First-principles data

Q: What does PBEsol on HSE06 geometries give for In on Sn's site next to N on O's site in rutile SnO2 (P42/mnm) (charge +3, spin 1/2, about C1 symmetry, nucleus: Sn with 6 O at 2.02 to 2.24 Å, 3.1 Å from the atom with the most spin) (remark: the isotropic part lacks core polarization)?
A: The ¹¹⁹Sn isotropic hyperfine parameter is -338 MHz and the axial component b of the tin-119 hyperfine tensor (A∥ = A_iso + 2b) is -13.9 MHz.